First-principles data

Q: What does r2SCAN+D4 give for Ag6BiSb (space group Pmm2)?
A: The volume is 19.7 Å³ per atom.

Task: estimate the LAK result for TaWMoAs3 (space group R3).
Answer: volume 16.9 Å³ per atom

Task: estimate the PET-OMat-S (machine-learned potential) result for NiAl4 (space group R-3m).
Answer: volume 14.8 Å³ per atom

Task: estimate the HSE06 hybrid DFT result for VTa3 (space group P4/mmm).
Answer: volume 17.0 Å³ per atom

Task: estimate the rVV10 result for Zr2SnPtSe8 (space group P3m1) (+2% biaxial strain in the (0001) plane).
Answer: volume 25.8 Å³ per atom

Q: What does PET-OMat-S (machine-learned potential) give for BaIrNiCu (space group R3m) (biaxial ε_∥ = -0.8%, (0001) plane)?
A: The volume is 21.1 Å³ per atom.

Q: What does SOGGA give for IrWO4 (space group I4_1md) (remark: doubtful)?
A: The volume is 11.0 Å³ per atom.

Task: estimate the r2SCAN+SOC result for TaRu3Ga2 (space group P4/mmm).
Answer: volume 14.3 Å³ per atom

Task: estimate the DFT (PBEsol) result for ZnSnAsSb (space group I212121).
Answer: volume 27.9 Å³ per atom

Task: estimate the HSEsol result for InAl3Sb2As2 (space group R3m).
Answer: volume 26.8 Å³ per atom

Q: What does HSE06 hybrid DFT give for Ga5N2PAs2 (space group R3m)?
A: The volume is 17.5 Å³ per atom.

Q: What does r2SCAN+rVV10 give for InFeF6 (space group P-1)?
A: The volume is 12.9 Å³ per atom.

Q: What does HSE06 hybrid DFT give for Mg3ZnSeTe3 (space group Cm)?
A: The volume is 30.7 Å³ per atom.

Q: What does DFT (PBEsol) give for SrMg2Y (space group P4/mmm)?
A: The volume is 30.5 Å³ per atom.

Q: What does DFT (PBEsol) give for ZrHfIr6 (space group P4/mmm)?
A: The volume is 15.2 Å³ per atom.

Task: estimate the r2SCAN+rVV10 result for PdInSn (space group Ima2).
Answer: volume 20.2 Å³ per atom

Task: estimate the PET-OMat-S (machine-learned potential) result for AuSbTe (space group C2/c).
Answer: volume 27.5 Å³ per atom

Task: estimate the DFT-LDA result for YAlSe3 (space group P3m1).
Answer: volume 25.4 Å³ per atom

Task: estimate the SevenNet-l3i5 (machine-learned potential) result for MgMnO3 ilmenite (remark: not the ground state).
Answer: volume 10.1 Å³ per atom

Q: What does OFR2 give for AgNiP (space group P4/nmm)?
A: The volume is 14.1 Å³ per atom.

Q: What does r2SCAN meta-GGA give for Ag2TeI4 (space group I4/m)?
A: The volume is 37.3 Å³ per atom.

Task: estimate the DFT (PBEsol) result for Ba2CoAuN (space group P4/mmm).
Answer: volume 22.5 Å³ per atom

Task: estimate the HSE06 hybrid DFT result for Hf4Al3 (space group P6/mmm).
Answer: volume 19.2 Å³ per atom

Q: What does DFT (PBEsol) give for SrZn2O3 (space group Immm)?
A: The volume is 12.2 Å³ per atom.

Task: estimate the r2SCAN meta-GGA result for MoPd2 (space group Immm).
Answer: volume 14.8 Å³ per atom

Task: estimate the DFT (PBEsol) result for ScGaAl2N4 (space group P-42m).
Answer: volume 11.6 Å³ per atom

Task: estimate the r2SCAN meta-GGA result for SnGeSi2O8 (space group Cmmm).
Answer: volume 9.2 Å³ per atom

Task: estimate the BLYP result for NiAuIn (space group Imma) (uniaxial strain ε = +3% along [010]).
Answer: volume 20.6 Å³ per atom

Q: What does r2SCAN meta-GGA give for Ru2NiAl3 (space group P-3m1) (biaxial ε_∥ = +1.5%, (0001) plane)?
A: The volume is 13.0 Å³ per atom.

Task: estimate the r2SCAN meta-GGA result for Cd3ZnSe4 (space group R3m).
Answer: volume 27.3 Å³ per atom

Q: What does DFT (PBEsol) give for Ag2HgSiSSe3 (space group Cm)?
A: The volume is 24.1 Å³ per atom.

Q: What does mBEEF give for CsPbTlCl6 (space group P312)?
A: The volume is 37.8 Å³ per atom.